Q: What does r²SCAN give for SrPtAl [P4/nmm, no. 129]?
A: The Sr 4d partial density of states at the Fermi level per eV per Sr atom is 0.60, the Pt 5d partial density of states at the Fermi level per eV per Pt atom is 0.24 and the Al 3p partial density of states at the Fermi level per eV per Al atom is 0.56.